Calculated properties

LAK on r2SCAN geometries predicts that V-doped β-Ga2O3 (C2/m, 8.33% of Ga sites substituted, 3.2×10²¹ cm⁻³) (uncharged dopants in a regular array, each next to 6 oxygen atoms, r2SCAN lattice as before doping, SOC ignored) (remark: not checked against measurements) has a band-center energy of the second-lowest V d level in the majority-spin conduction band, referenced to the VBM of 5.93 eV, a lower edge of the second-lowest majority-spin V d resonance in the conduction band relative to the valence band maximum of 5.16 eV, a top of the second-lowest spin-majority V d sub-band lying in the conduction band relative to the valence band maximum of 6.78 eV, an occupation of the second-lowest resonant V d level in the conduction band, spin-majority channel of 0.0 % and a second-lowest majority-spin V d conduction-band level weight on V of 62 %.

LAK on r2SCAN geometries predicts that V-doped 4H-SiC (P6₃mc, 3.0×10²¹ cm⁻³, 6.25% of Si sites substituted) (periodic array of neutral dopants, site beside 4 C (quasi-cubic), at the undoped r2SCAN lattice, no spin-orbit coupling) (remark: not checked against measurements) has a band-center energy of the second-lowest V d level in the majority-spin conduction band, referenced to the VBM of 4.99 eV, a lower edge of the second-lowest majority-spin V d resonance in the conduction band relative to the valence band maximum of 4.19 eV, a top of the second-lowest spin-majority V d sub-band lying in the conduction band relative to the valence band maximum of 5.77 eV, an occupation of the second-lowest resonant V d level in the conduction band, spin-majority channel of 0.0 % and a second-lowest majority-spin V d conduction-band level weight on V of 31 %.